Simulation summary

Task: estimate the r²SCAN+rVV10 result for Im-3m Fe(110) on Fm-3m K2Te(110) (remark: this method failed a lab check: work of separation).
Answer: work of separation 1.05 J/m²